crystal; space group; case; theory; remark; quadrupole coupling eQVzz/h of ⁴⁷Ti [MHz]
wurtzite AlN; P63mc; Ti at the Al position, charge 0, spin 1/2, about Cs symmetry, nucleus: Ti with 4 N at 1.96 to 2.06 Å, part of the defect and with the most spin; DD-PBE0 on HSE06 geometries; not checked against measurements; 41.1
β-Ga2O3; C2/m; C at the O position paired with Ti at the Ga position, charge 0, spin 1/2, on the Ga site with 6 O at a mean 2.00 Å and the O site with 3 Ga at a mean 1.87 Å, about Cs symmetry, nucleus: Ti with 1 C at 1.91 Å and 5 O at 1.92 to 2.15 Å, part of the defect, 1.91 Å from the atom with the most spin; r²SCAN on HSE06 geometries; "not checked against measurements; this charge is never the stable one"; -44.8